Computed values

## strontium nitride [C2/m, #12], [100] axis strained uniaxially by -1.5%
DFT (r2SCAN) results
hole effective mass (harmonic mean over directions): 1.460 m_0
energy relative to the unstrained structure: 0.644 meV per atom
σ_uniaxial (tensile > 0): -0.593 GPa

## Na₃Ba₃Sb₂Bi [P6̄2m, #189]
rVV10+U+SOC results
hole effective mass (harmonic mean over directions): 0.176 m_0

## rubidium azide [R3̄m, #166]
HSEsol results
remark: doubtful
hole effective mass (harmonic mean over directions): 2.144 m_0

## LuBiO3 [R3c]
DFT-PBEsol results
remark: doubtful
hole effective mass (harmonic mean over directions): 2.425 m_0

## CaSi₄O₄ [I4₁/amd, #141]
DFT (r2SCAN) results
hole effective mass (harmonic mean over directions): 0.930 m_0

## K2O [R-3m]
r2SCAN+D3(BJ) results
remark: doubtful
hole effective mass (harmonic mean over directions): 4.970 m_0

## Mg₂CdZnTe₄ (magnesium cadmium zinc telluride) [Cm, #8], [001] axis strained uniaxially by -1%
GLLB-SC results
hole effective mass (harmonic mean over directions): 0.418 m_0

## In₂ScAl₅N₈ (indium scandium aluminum nitride) [Cm, #8]
DFT (r2SCAN) results
hole effective mass (harmonic mean over directions): 1.277 m_0

## La₂GeCl₂ [R3̄m, #166]
vdW-DF-C09 results
remark: doubtful: the gap is so narrow that the bands may be inverted
hole effective mass (harmonic mean over directions): 0.761 m_0

## PbCd3SeTe3 [Pmm2], -0.5% biaxial strain in the (001) plane
DFT (r2SCAN) results
remark: doubtful: two programs disagree under PBEsol
hole effective mass (harmonic mean over directions): 0.972 m_0

## SnTiCl₆ (tin titanium chloride) [Fm3̄m, #225]
optB86b-vdW results
hole effective mass (harmonic mean over directions): 0.341 m_0

## CaMg5Se6 [C2/m], +1.6% biaxial strain in the (100) plane, other dimensions held
DFT (r2SCAN) results
hole effective mass (harmonic mean over directions): 0.435 m_0
energy relative to the unstrained structure: 5.019 meV per atom
avg. in-plane stress (+ = tension): 2.326 GPa

## H₄MnO₂Cl₂ [C2/m, #12], [001] axis strained uniaxially by +1.5%
mBJ results
remark: not the ground state; doubtful
hole effective mass (harmonic mean over directions): 2.721 m_0

## C₃H₃IO₂ [Cmce, #64]
rVV10 results
remark: doubtful
hole effective mass (harmonic mean over directions): 3.084 m_0

## C₆H₁₂N₂S₄ [P1̄, #2]
mTASK results
remark: doubtful
hole effective mass (harmonic mean over directions): 2.969 m_0

## HfZrGe₂O₈ [Cm, #8]
DFT (r2SCAN) results
hole effective mass (harmonic mean over directions): 2.414 m_0

## C₄H₆O₂Te₂ [P1̄, #2]
r2SCAN+D4 results
hole effective mass (harmonic mean over directions): 1.480 m_0

## BScN₂ [P3̄m1, #164]
HLE16 results
hole effective mass (harmonic mean over directions): 0.828 m_0

## ScTaO4 [P21]
rev-vdW-DF2 results
remark: doubtful
hole effective mass (harmonic mean over directions): 2.892 m_0

## Ba₃SrPb₂O₈ (barium strontium lead oxide) [Amm2, #38], same cell size and shape as Ba₃SrSn₂O₈
DFT-PBEsol results
remark: doubtful
hole effective mass (harmonic mean over directions): 0.575 m_0

## Cs₆H₄ClF [C2/m, #12]
r2SCAN+D3(BJ) results
remark: doubtful
hole effective mass (harmonic mean over directions): 1.697 m_0

## NaRhS₂ (sodium rhodium sulfide) [P3̄m1, #164]
DFT-PBEsol results
hole effective mass (harmonic mean over directions): 1.286 m_0
polycrystalline shear modulus in the Voigt-Reuss-Hill approximation: 37.21 GPa
Young's modulus (Voigt–Reuss–Hill average): 95.51 GPa
single-crystal elastic constant C11: 153.7 GPa
single-crystal elastic constant C12: 57.13 GPa

## C₅H₈Te₃ [C2/c, #15], at 4 gigapascals
DFT (LDA) results
hole effective mass (harmonic mean over directions): 0.555 m_0

## beta-lutetium pyrosilicate, at 1.5 gigapascals
r2SCAN+D3(BJ)-ATM results
hole effective mass (harmonic mean over directions): 2.691 m_0

## Ca₂HfS₄ (calcium hafnium sulfide) [Pbam, #55]
DFT-PBEsol results
hole effective mass (harmonic mean over directions): 0.622 m_0
polycrystalline shear modulus in the Voigt-Reuss-Hill approximation: 32.93 GPa
Young's modulus (Voigt–Reuss–Hill average): 84.20 GPa
polycrystalline Poisson's ratio ν (Hill average): 0.278
speed of sound (longitudinal, polycrystalline): 5.054 km s⁻¹

## C₇H₈N₄Te [P2₁, #4]
r2SCAN+rVV10 results
remark: doubtful
hole effective mass (harmonic mean over directions): 4.535 m_0

## C₆H₁₄N₂O₁₀ [P1̄, #2]
rVV10 results
remark: doubtful
hole effective mass (harmonic mean over directions): 3.316 m_0

## cinnabar-type mercury selenide, at 1 gigapascals
DFT (LDA) results
hole effective mass (harmonic mean over directions): 0.663 m_0
experiment: HgSe (zinc blende, F-43m) at ambient pressure: hole mass 0.78 m_e

## sulfur [P3₂21, #154], (112̄0) plane strained biaxially by +4.5%
TASK results
hole effective mass (harmonic mean over directions): 1.453 m_0

## CdCN2 [R-3m], -2.4% biaxial strain in the (0001) plane
hybrid DFT (HSE06) results
remark: doubtful
hole effective mass (harmonic mean over directions): 0.808 m_0

## MgAu₂SiSe₄ [I4̄2m, #121]
mBEEF results
hole effective mass (harmonic mean over directions): 0.146 m_0

## Pb2SeTe, sheet
DFT (r2SCAN) results
hole effective mass (harmonic mean over directions): 0.239 m_0